formula	space group	method	result
trigonal SrW2O6	No. 162	DFT-PBEsol	lowest optical-branch frequency at the BZ center (negative for an imaginary mode) -117.4 1/cm; R at 589 nm 8.247 %; n(589 nm) 1.806; extinction coefficient at 589 nm 0.005; n(193 nm) 1.847; extinction coefficient at 193 nm 0.825
hexagonal LuGaO3	No. 194	DFT-r2SCAN	average volume per atom 12.0 Å^3/atom